First-principles data

Compound & Symmetry & System & Method & Result \\
\hline
K2LaYO4 & P2/m & - & DFT-LDA & hole mass (harmonic mean over directions) 1.164 m_e; median energy of the optical transitions 8.447 eV \\
C3NH5Br & - & sheet & rVV10 & electron affinity 2.7 eV \\